Task: estimate the ωB97M-V//ωB97X-D3(BJ) result for gaseous Mo(NH2NH)CpCl2.
Answer: S–T gap (E_singlet − E_triplet) 22.4 kJ/mol